At the DFT-r2SCAN level, interstitial hydrogen at the coincidence boundary between the (110) face of tetragonal MoSi2 and the N-terminated TiN(111) surface (one solute per 0.71 nm² of interface, lattice-matched at 4:9 surface cells with a 0.1° twist, mismatch strain of 0.9% and 0.6% taken up by TiN) (remark: not checked against measurements; an idealized interface, with no sites tried inside the TiN; the fracture surfaces are metastable) shows an E_seg^FS, interstitial solute from bulk MoSi2 to the TiN fracture surface (negative = bound) of -2.59 eV. According to RPBE//rev-vdW-DF2, the dissociation of adsorbed BHN(CH3)2 into adsorbed BN(CH3)2 and H on W(110) (remark: not checked against measurements) has a reaction energy with each species adsorbed separately of -0.12 eV. At the PBEsol on rescaled r²SCAN geometries level, one B atom captured by the Si monovacancy in TiSi (Pnma, #62) (remark: not checked against measurements) shows a log10 of the vacancy concentration per host atom required to trap 50% of the B at 100 °C of -50.2, a log10 of the vacancy concentration per host atom required to trap 50% of the B at 400 °C of -28.1 and a log10 of the vacancy concentration per host atom required to trap 50% of the B at 800 °C of -17.9. According to r²SCAN-D4//ωB97X-D3(BJ), the gas-phase ligand exchange ZrF4 + AlH3 → ZrHF3 + AlH2F (remark: not checked against measurements) has a ΔH_r(T = 298 K) of 36.7 kJ/mol.